Q: What does SCAN give for TiNbW2Al12 [Pmmm]?
A: The density of states within about 0.4 eV of the Fermi energy is 0.317 states/eV per atom.

Task: estimate the vdW-DF2 result for B5Al3PSb7 [Pmm2] (-0.8% uniaxial strain along [100]).
Answer: density of states within about 0.4 eV of the Fermi energy 0.075 states/eV per atom

Q: What does GGA-PBEsol give for CuAgPdO4 [Imma] (biaxial ε_∥ = +1%, (001) plane)?
A: The density of states within about 0.4 eV of the Fermi energy is 0.492 states/eV per atom, the strain-induced change in total energy is 0.789 meV per atom and the average of the two in-plane principal stresses (tension taken as positive) is 1.194 GPa.

Q: What does r2SCAN-L give for RhFeCaP2 [F222] (atomic ordering with F222 symmetry)?
A: The density of states within about 0.4 eV of the Fermi energy is 0.533 states/eV per atom.